First-principles data

formula, case, theory, remark, result
a-InGaZnO4 obtained at a quenching rate of 270 K ps⁻¹, "O atom (bonded to 2 In, 1 Ga and 1 Zn; 3.93 Å from the defect) at interstitial H (charge -1; as H on metal; nearest metals In at 1.9 Å, In at 1.9 Å, Zn at 2.9 Å, Ga at 3.1 Å and Zn at 3.7 Å)", LAK on r²SCAN geometries, "such values missed their lab check; a learned potential made the glass; usually not the lowest form at this charge; the sign means little, as η is near 1", ¹⁷O C_Q -2.82 MHz
non-crystalline In–Ga–Zn oxide with [In]:[Ga]:[Zn] = 2:1:2, "O atom (bonded to 3 In and 1 Zn; 3.00 Å from the defect) at interstitial H (charge +1; as a hydroxyl; nearest metals Ga at 2.3 Å, Zn at 2.5 Å, In at 2.5 Å, Ga at 2.6 Å and Zn at 2.9 Å)", LAK on r²SCAN geometries, such values missed their lab check; a learned potential made the glass, ¹⁷O C_Q 1.72 MHz
amorphous In-Ga oxide (In:Ga = 1:1), "O atom (bonded to 2 In and 1 Ga at 1.83 to 2.24 Å), defect-free, quenched sample 4", r2SCAN, such values missed their lab check; a learned potential made the glass, ¹⁷O C_Q 3.76 MHz; asymmetry parameter η of the electric field gradient tensor 0.23
non-crystalline In–Ga–Zn oxide with [In]:[Ga]:[Zn] = 1:1:4, "O atom (bonded to 1 Ga and 3 Zn at 1.87 to 2.04 Å), melt-quench model no. 1, without defects", r2SCAN, "such values missed their lab check; a learned potential made the glass; the sign means little, as η is near 1", ¹⁷O C_Q 1.61 MHz; asymmetry parameter η of the electric field gradient tensor 0.90